DFT results

- InGaZnO4 quenched into the amorphous state at 270 K ps⁻¹, In atom (bonded to 6 O at 2.11 to 2.45 Å), non-defective cell, melt-quench realization 8: DFT-r2SCAN (remark: such values missed their lab check, which had only other elements; a learned potential made the glass) ¹¹⁵In C_Q -219 MHz, asymmetry parameter η of the electric field gradient tensor 0.75